Computed values

Within r²SCAN, Sc at the Σ3(110) twist GB in bcc Mo (sitting substitutionally on Mo positions, solute excess counted as 2.37 solute atoms per nm²) (remark: the solute's site lies off the boundary plane; the solute changed the boundary's structure) is found to have a shortest Sc-Mo distance of 2.71 Å, a Bader charge of the Sc solute of 1.35 e and an expansion normal to the boundary, relative to the clean one of 0.05 Å.